First-principles data

crystal; symmetry; system; method; density of states within about 0.2 eV of the Fermi energy [states/eV per atom]
AgAu; #51; (001) slab, 20.0 Å film; r²SCAN; 0.269